Simulation summary

compound & space group & system & theory & remark & result \\
\hline
La$_3$LuPt$_4$Sn$_2$ & Amm2 & - & HSE06 & - & density of states within about 0.2 eV of the Fermi level 0.376 states/eV per atom \\
Ti3AuIn2 & P4/mmm & -3% biaxial strain in the (001) plane & optB88-vdW & - & density of states within about 0.2 eV of the Fermi level 1.002 states/eV per atom \\
MoCr$_5$AlGa & Pmm2 & +2.4% biaxial strain in the (001) plane & LDA & - & density of states within about 0.2 eV of the Fermi level 0.658 states/eV per atom \\
Co$_3$Pd$_2$Fe$_3$ & P3m1 & on the lattice of Co3Pd2Ge3 & SCAN+rVV10 & - & density of states within about 0.2 eV of the Fermi level 0.697 states/eV per atom; spin polarisation near the Fermi level -60.03 %; largest spin moment on one atom 3.105 μB \\
PrNiGe & P6$_3$/mmc & - & PBEsol+SOC & - & density of states within about 0.2 eV of the Fermi level 2.711 states/eV per atom; largest spin moment on one atom 1.677 μB; largest orbital moment on one atom, in size 1.288 μB \\
HfV$_2$NiSi$_2$ & R$\bar{3}$m & on the lattice of TiV2NiSi2 & r2SCAN & - & density of states within about 0.2 eV of the Fermi level 0.767 states/eV per atom \\
Ti$_3$Si & Cmcm & - & r2SCAN+rVV10 & - & density of states within about 0.2 eV of the Fermi level 0.647 states/eV per atom \\
Ga$_3$P$_2$As & Immm & - & r2SCAN & - & density of states within about 0.2 eV of the Fermi level 0.495 states/eV per atom \\
β-CoGa & - & - & SCAN & doubtful: the average over energy may be far from the value at the Fermi level itself, and can even change the other way & density of states within about 0.2 eV of the Fermi level 0.575 states/eV per atom \\
Pd$_5$SnPb & P4/mmm & +1% uniaxial strain along [001] & LDA & - & density of states within about 0.2 eV of the Fermi level 0.261 states/eV per atom \\
Pt$_3$PdNi$_4$ & Pmm2 & - & HSE06 & - & density of states within about 0.2 eV of the Fermi level 0.394 states/eV per atom; spin polarisation near the Fermi level -36.59 %; largest spin moment on one atom 1.316 μB \\
YbPt5 & Cm & +2% biaxial strain in the (001) plane & PBEsol & doubtful: the average over energy may be far from the value at the Fermi level itself, and can even change the other way & density of states within about 0.2 eV of the Fermi level 3.230 states/eV per atom \\